DFT results

At the r²SCAN+rVV10 level, the reaction Si-H* + MoO2Cl2 → Si-(MoO2Cl2·H)* on H/Si(100)-(2×1) at one H per dimer atom (in-plane cell area 1.18 nm²) (remark: this method missed its lab check on barriers) shows an ETS relative to the separated reactants of 0.25 eV.